HSE06 on r²SCAN geometries gives substitutional V on the Si site at the core of a vacancy-type Frank partial in elemental silicon [Fd$\bar{3}$m, cubic] (Burgers vector 1/3⟨111⟩, line along ⟨110⟩, fault plane (111), core structure: 5/7 ring, with every atom fourfold, one defect per 15.4 Å of line) (remark: the same calculation in r2SCAN missed its lab check) a binding energy to the dislocation (positive if they attract, Fermi level 0.17 eV above the valence band) of 2.34 eV and a binding energy to the dislocation (positive if they attract, Fermi level 0.92 eV above the valence band) of 1.68 eV. dielectric-dependent r²SCAN hybrid on r²SCAN geometries gives the carbon vacancy in the silicon core of the 30° Shockley partial in carborundum [F$\bar{4}$3m, cubic] (Burgers vector 1/6⟨112⟩, line along ⟨110⟩, glide plane (111), core structure: glide set, with its core atoms paired along the line, one defect per 12.3 Å of line) (remark: the same calculation in r2SCAN missed its lab check in Si) a binding energy to the dislocation (positive if they attract, Fermi level at mid-gap, charge +1 at the core and +2 in the bulk) of 1.17 eV.